First-principles data

CHGNet 0.3.0 (machine-learned potential) predicts that IrNi3Ge2Si2 (space group #107) (-3% [110] uniaxial strain) has a strain energy of -0.530 meV atom⁻¹ and an applied uniaxial stress (σ > 0 for tension) of 0.583 GPa.